Simulation summary

AuLiO (space group I4/mmm, #139)
functional: MACE-MPA-0+D3(BJ) (machine-learned potential)
arithmetic mean of the Voigt and Reuss shear moduli: 30.96 GPa
modulus of elasticity (Hill average): 82.20 GPa
stiffness matrix element C11: 145.1 GPa
stiffness matrix element C12: 79.45 GPa
stiffness matrix element C13: 43.71 GPa
stiffness matrix element C33: 110.3 GPa

NaHgP (space group P63mc)
functional: r2SCAN+D3(BJ)
arithmetic mean of the Voigt and Reuss shear moduli: 14.85 GPa
modulus of elasticity (Hill average): 38.92 GPa
stiffness matrix element C11: 100.5 GPa
stiffness matrix element C12: 43.84 GPa
stiffness matrix element C13: 7.17 GPa
stiffness matrix element C33: 39.44 GPa

Cd3HgSTe3 (space group Pm)
functional: RPBE
arithmetic mean of the Voigt and Reuss shear moduli: 13.51 GPa
modulus of elasticity (Hill average): 36.29 GPa
Poisson's ratio (Voigt–Reuss–Hill average): 0.344
polycrystalline longitudinal sound velocity: 3.138 km/s
polycrystalline transverse sound velocity: 1.532 km/s
θD^el: 157.6 K

Na3RbF4 (space group Cmmm)
functional: PET-MAD-S 1.6 (machine-learned potential)
arithmetic mean of the Voigt and Reuss shear moduli: 16.39 GPa
modulus of elasticity (Hill average): 43.49 GPa

BiNa6As (space group P4/mmm, #123)
functional: r2SCAN
remark: doubtful: the result may have an error that comes from the set-up or the analysis
arithmetic mean of the Voigt and Reuss shear moduli: 17.60 GPa
modulus of elasticity (Hill average): 42.71 GPa
stiffness matrix element C11: 78.11 GPa
stiffness matrix element C12: 2.68 GPa
stiffness matrix element C13: 20.91 GPa
stiffness matrix element C33: 20.24 GPa

WHfGeSiO8 (space group P-1, #2)
functional: PET-MAD-S 1.6 (machine-learned potential)
arithmetic mean of the Voigt and Reuss shear moduli: 151.7 GPa
modulus of elasticity (Hill average): 381.7 GPa
Poisson's ratio (Voigt–Reuss–Hill average): 0.258
polycrystalline longitudinal sound velocity: 7.587 km/s
polycrystalline transverse sound velocity: 4.333 km/s
θD^el: 662.7 K

Sb2FeAlO6 (space group C2/m)
functional: SevenNet-0 (machine-learned potential)
arithmetic mean of the Voigt and Reuss shear moduli: 60.20 GPa
modulus of elasticity (Hill average): 156.5 GPa
Poisson's ratio (Voigt–Reuss–Hill average): 0.300
polycrystalline longitudinal sound velocity: 5.987 km/s
polycrystalline transverse sound velocity: 3.201 km/s
θD^el: 465.8 K

Ta (space group Im-3m)
functional: PET-OMAD-S (machine-learned potential)
arithmetic mean of the Voigt and Reuss shear moduli: 25.76 GPa
modulus of elasticity (Hill average): 73.71 GPa
stiffness matrix element C11: 205.3 GPa
stiffness matrix element C12: 163.4 GPa
stiffness matrix element C44: 29.55 GPa
Poisson's ratio (Voigt–Reuss–Hill average): 0.431
measured: shear modulus = 70 GPa, Young's modulus = 186 GPa (wire), C11 = 267 GPa (bcc, single crystal, 298 K), C12 = 157 GPa (cubic, single crystal, 298 K, adiabatic), C44 = 82 GPa (single crystal, 300 K), Poisson's ratio = 0.342 (fiber)

Al2Cu2Co (space group R3m, #160)
functional: EAM (force field)
arithmetic mean of the Voigt and Reuss shear moduli: 29.68 GPa
modulus of elasticity (Hill average): 79.78 GPa
stiffness matrix element C11: 124.9 GPa
stiffness matrix element C12: 60.50 GPa
stiffness matrix element C13: 59.19 GPa
stiffness matrix element C33: 165.2 GPa

WTiSi2 (space group R-3m)
functional: PET-OMat-S (machine-learned potential)
arithmetic mean of the Voigt and Reuss shear moduli: 45.80 GPa
modulus of elasticity (Hill average): 123.5 GPa
stiffness matrix element C11: 199.7 GPa
stiffness matrix element C12: 73.53 GPa
stiffness matrix element C13: 128.6 GPa
stiffness matrix element C33: 169.7 GPa

Al2IrTa (space group I-4m2, #119)
functional: MACE-MPA-0 (machine-learned potential)
arithmetic mean of the Voigt and Reuss shear moduli: 58.21 GPa
modulus of elasticity (Hill average): 159.9 GPa
stiffness matrix element C11: 267.2 GPa
stiffness matrix element C12: 185.8 GPa
stiffness matrix element C13: 183.2 GPa
stiffness matrix element C33: 253.9 GPa

Si9C (space group Cm, #8)
functional: GFN1-xTB (tight binding)
arithmetic mean of the Voigt and Reuss shear moduli: 52.88 GPa
modulus of elasticity (Hill average): 134.7 GPa
Poisson's ratio (Voigt–Reuss–Hill average): 0.273
theoretical Vickers hardness (Hv, empirical model): 7.985 GPa
polycrystalline longitudinal sound velocity: 8.638 km/s
polycrystalline transverse sound velocity: 4.826 km/s